TiAgAl (space group P63/mmc)
functional: MACE-MPA-0 (machine-learned potential)
remark: without LO-TO splitting
ω<sub>max</sub>(Γ): 301 cm⁻¹

LiCuP<sub>2</sub> (space group C2/m)
functional: GGA-PBEsol
remark: without LO-TO splitting
ω<sub>max</sub>(Γ): 481 cm⁻¹